First-principles data

| compound | symmetry | case | experimental value | theory | remark | result |
|---|---|---|---|---|---|---|
| MnSnO3 | R3c | - | - | rigid-ion Morse (force field) | not the ground state | isotropic shear modulus μ (Hill approximation) 90.33 GPa; VRH-averaged elastic modulus E 229.5 GPa; c11 285.7 GPa; c12 104.6 GPa; c13 114.8 GPa; c33 258.6 GPa |
| ordered In0.25Ga0.625Al0.125Se | P3m1 | Hg(Ga) (site 5 of 5), 1 in every 20 substituted | - | r2SCAN+D4 | doubtful: the moment doesn't fit the electron count, so bands are partly filled on this k-mesh | total magnetic moment per cell 0.556 μ_B; maximum local spin moment 0.035 μ_B |
| Hf3CN2 | P2/m | - | - | DFT-PBEsol | - | a-axis length 5.551 Å; lattice parameter b 3.206 Å; lattice constant c 7.839 Å |
| AgMgN | Pnma | - | - | RPBE | - | atomic volume 14.2 Å³/atom |
| PbSiGe2 | Cm | - | - | RPBE | - | near-Fermi-level density of states (DOS, window half-width ≈ 0.4 eV) 0.143 states/eV per atom |
| WTiSe2Te2 | P3m1 | neutral Ti vacancy, 24-atom cell, from the pure elements | - | PET-OMAD-S (machine-learned potential) | doubtful: it includes the strain energy of another functional's geometry | defect formation energy 3.18 eV |
| beta-Nb2N | P-31m | B(N) (site 2 of 2), B doping level: 16.7% | - | DFT (LDA) | - | near-Fermi-level density of states (DOS, window half-width ≈ 0.4 eV) 0.405 states/eV per atom |
| orthorhombic Ti2La2O7 | Cmc21 | Y(La) (12-fold site), 1 in every 8 substituted | undoped Ti2La2O7 (monoclinic perovskite, P21): band gap 3.8 eV | hybrid DFT (HSE06) | - | computed maximum gap around the Fermi energy 4.507 eV; computed E_LUMO − E_HOMO 4.507 eV |